Computed values

BaSi₂TeO₈ (space group C2/m) / DFT-r2SCAN / electron effective mass mn* (density of states) 0.99 m₀ / effective density of states for electrons at T = 300 K 2.5e+19 cm⁻³ / CB1–CB2 separation 3.07 eV / effective hole mass 2.6 m₀ / valence band DOS mass 4.1 m₀ / effective density of states for holes at T = 300 K 2.1e+20 cm⁻³